We ran r²SCAN on SrPdGa3 [I4mm] (on the lattice of SrPdAl3) and found that its bulk resistivity at room temperature is 17.6 μΩ cm.

We ran GGA-PBEsol on Pd2Si2Zr [I4/mmm] and found that its K_0 is 177 GPa.

We ran GGA-PBEsol on PbAl2O4 [P6322] and found that its m_e* is 0.94 m0.

We ran mBJ on Ba2In2O5 [P4/mmm] and found that its harmonic average of the effective mass of holes over crystal directions is 0.909 m0.

When Sr4ZnCuO6 [C2/m] is calculated with GGA-PBEsol, the atomic volume is 14.4 A^3/atom.

When Ag2O6SnTe [R3] is calculated with r²SCAN (remark: doubtful), the harmonic average of the effective mass of holes over crystal directions is 2.102 m0.

When MgS2SeSn2 [Immm] is calculated with HSE, the crystallographic density D_x is 4.815 g/cc, the average nearest-neighbor distance ⟨d_NN⟩ is 2.772 angstrom, the a is 3.993 angstrom, the lattice parameter b is 5.733 angstrom, the lattice parameter c is 12.20 angstrom and the mean distance d_avg of the 6 nearest atoms from the Sn site is 2.926 angstrom.

We ran HLE17 on PtCuPTe2 [Cmc21] and found that its DOS near E_F (about ±0.2 eV) is 0.247 states/eV per atom.

When BeN2OSr3 [P4/mmm] is calculated with GGA-PBEsol, the elastic Debye temperature θ_D is 371.2 K.

We ran GGA-PBEsol on α-AlNaO2 [R-3m] and found that its max. Γ phonon freq. (computed cell) is 664.0 cm^-1.

We ran LDA+SOC on BaGaGeZn2 [I-4m2] (remark: doubtful: it includes the strain energy of another functional's geometry) and found that its ΔE_f is -0.37 eV per atom.

We ran r²SCAN on Bi2La3Te [Immm] and found that its DOS near E_F (about ±0.2 eV) is 0.371 states/eV per atom.